Simulation summary

* CH2C(O)O on the (100) surface of rhodium: r2SCAN+rVV10//rev-vdW-DF2 (remark: the same calculation in rev-vdW-DF2 missed its lab check) formation energy taking CH4(g), H2O(g) and H2(g) as reference states 1.85 eV